First-principles data

| crystal | symmetry | method | result | observed |
|---|---|---|---|---|
| NpCeAsO | P21, No. 4 | r2SCAN+rVV10 | volume magnetization μ0M 0.72 T; Fermi-level spin polarization 46 % | - |
| NaLi2Np3Se6 | C2/m | DFT-r2SCAN | volume magnetization μ0M 0.15 T | - |
| Fe3Si (triiron silicide) | Immm, No. 71 | DFT-r2SCAN | volume magnetization μ0M 1.85 T; Fermi-level spin polarization -30 % | Fe3Si (Fm-3m): saturation magnetisation = 1.24 T |
| AlIrTi | P63/mmc, No. 194 | DFT-r2SCAN | volume magnetization μ0M 0.11 T; Fermi-level spin polarization 15 % | - |
| PuNaCs2F6 | Fm-3m, No. 225 | DFT-r2SCAN | volume magnetization μ0M 0.30 T | - |
| UNCl (uranium nitride chloride) | C2/m, No. 12 | r2SCAN+rVV10 | volume magnetization μ0M 0.39 T; Fermi-level spin polarization 100 % | - |
| PdCo6La12 | Im-3, No. 204 | DFT-r2SCAN | volume magnetization μ0M 0.017 T; Fermi-level spin polarization 0.0 % | - |
| Pa2Na2Te5 | Cmce, No. 64 | r2SCAN+rVV10 | volume magnetization μ0M 0.084 T | - |
| MoZr2B6 | P6/mmm, No. 191 | DFT-r2SCAN | volume magnetization μ0M 0.080 T; Fermi-level spin polarization -4 % | - |
| Sn2CoY3 | Pnma, No. 62 | DFT-r2SCAN | volume magnetization μ0M 0.026 T; Fermi-level spin polarization -23 % | - |
| In2Eu3O7 | Cmc21, No. 36 | DFT-r2SCAN | volume magnetization μ0M 1.29 T; Fermi-level spin polarization 100 % | - |
| Ni5YP2 | Immm, No. 71 | DFT-r2SCAN | volume magnetization μ0M 0.092 T; Fermi-level spin polarization -23 % | - |
| Ce2OSe2 | Ibam | DFT-r2SCAN | volume magnetization μ0M 0.20 T; Fermi-level spin polarization 82 % | - |
| TiMnLi4O6 | C2, No. 5 | r2SCAN+U | volume magnetization μ0M 0.34 T | - |
| Co6FeGe | P-6m2, No. 187 | DFT-r2SCAN | volume magnetization μ0M 1.66 T; Fermi-level spin polarization -70 % | - |
| Co24Fe5 | I-43m, No. 217 | DFT-r2SCAN | volume magnetization μ0M 2.11 T; Fermi-level spin polarization -73 % | - |
| Ag3PtCl8 | C222 | r2SCAN+rVV10 | volume magnetization μ0M 0.010 T; Fermi-level spin polarization -61 % | - |
| CuMn2Ti3 | P4/mmm, No. 123 | DFT-r2SCAN | volume magnetization μ0M 0.25 T; Fermi-level spin polarization -32 % | - |
| UFe2Ni | P4/mmm | DFT-r2SCAN | volume magnetization μ0M 0.34 T; Fermi-level spin polarization -87 % | - |
| NpZn3Cs2F12 | R-3m, No. 166 | r2SCAN+U | volume magnetization μ0M 0.11 T | - |
| Pd8Fe2Sc | C2/m, No. 12 | DFT-r2SCAN | volume magnetization μ0M 0.56 T; Fermi-level spin polarization -46 % | - |
| PuCaCs2I6 | Fm-3m, No. 225 | r2SCAN+rVV10 | volume magnetization μ0M 0.15 T | - |
| In2CeNaBr6 | R3, No. 146 | r2SCAN+U | volume magnetization μ0M 0.032 T | - |
| TaNpBaO6 | P-31c, No. 163 | DFT-r2SCAN | volume magnetization μ0M 0.15 T | - |